Computed values

Neutral antisite Mo on the W sublattice in NbW2MoS8 in Imm2 (calculated in a cell of 24 atoms) was studied in rVV10, where its density of states within about 0.4 eV of the Fermi energy equals 0.310 states/eV per atom. Within r²SCAN+D3(BJ), a neutral Mo-site vacancy in TaMoS4 in P-6m2 (24-atom simulation cell, with respect to the elemental phases) is found to have an energy of formation of 7.11 eV. Within HSE06, Ti substituting for Hf in Hf2Cr3Ir in P63/mmc (25% Ti) is found to have a density of states within about 0.4 eV of the Fermi energy of 0.638 states/eV per atom. Within TM, a Pd dopant on a Cu site in stannite-type Cu2HgSnSe4 (1 in every 8 substituted) (remark: doubtful: the cell isn't fully relaxed) is found to have a ΔE_sub of 0.68 eV. Within HSE06, Ag4Cu in C2/c is found to have a density of states within about 0.2 eV of the Fermi energy of 0.216 states/eV per atom. Within vdW-DF3-opt1, a S dopant on a N site (site 5 of 6) in BaWN3 in P1 (1 in every 18 substituted) is found to have a calculated widest gap in the density of states around E_F of 0.543 eV and a calculated ε(lowest unoccupied) − ε(highest occupied) of 0.000 eV. Within GGA-PBEsol, Pb substituting for In (site 2 of 3) in In3Al3P5As in P1 (1 in 6) is found to have a ΔE_sub of 1.45 eV. the MgY2(1 1 0) surface in P4/mmm (10.3 Å slab) was studied in r²SCAN, where its vacuum work function equals 3.22 eV.